First-principles data

[DFT-PBEsol] scandium indium aluminum nitride Sc2InAl3N6 in No. 6: transverse elastic wave velocity in the polycrystal = 5.435 km s⁻¹, Θ_D (elastic) = 831.9 K
[DFT-PBEsol] In2CdGeSb3As in No. 8: transverse elastic wave velocity in the polycrystal = 1.953 km s⁻¹, Θ_D (elastic) = 206.5 K
[DFT-PBEsol] In2Sr2O2Te3 in No. 12: transverse elastic wave velocity in the polycrystal = 1.880 km s⁻¹, Θ_D (elastic) = 212.4 K
[DFT-r2SCAN] Mg2Si2Bi3Sb in C2: transverse elastic wave velocity in the polycrystal = 1.848 km s⁻¹, Θ_D (elastic) = 193.0 K
[DFT-PBEsol] MgAlSiN3 in P21: transverse elastic wave velocity in the polycrystal = 5.864 km s⁻¹, Θ_D (elastic) = 883.1 K
[DFT-HSE06] lanthanum rhodium germanide La2RhGe in No. 38: transverse elastic wave velocity in the polycrystal = 1.581 km s⁻¹, Θ_D (elastic) = 181.1 K
[DFT-PBEsol] YSn3As4 in Pm-3m: transverse elastic wave velocity in the polycrystal = 2.430 km s⁻¹, Θ_D (elastic) = 280.3 K
[PET-OMat-S (machine-learned potential)] Mg4ZnCd3In4 in P-43m: transverse elastic wave velocity in the polycrystal = 1.489 km s⁻¹, Θ_D (elastic) = 171.0 K
[DFT-PBEsol] HfV3Ru4 in P4/mmm: transverse elastic wave velocity in the polycrystal = 2.683 km s⁻¹, Θ_D (elastic) = 372.5 K
[DFT-PBEsol] lanthanum cobalt nickel phosphide LaCoNiP2 in No. 119: transverse elastic wave velocity in the polycrystal = 2.590 km s⁻¹, Θ_D (elastic) = 346.7 K
[PET-OMAD-S (machine-learned potential)] Hg2Mg2SeS3 in No. 6: transverse elastic wave velocity in the polycrystal = 1.680 km s⁻¹, Θ_D (elastic) = 193.8 K
[DFT-PBEsol] IrPTe in Pca21: transverse elastic wave velocity in the polycrystal = 3.172 km s⁻¹, Θ_D (elastic) = 397.4 K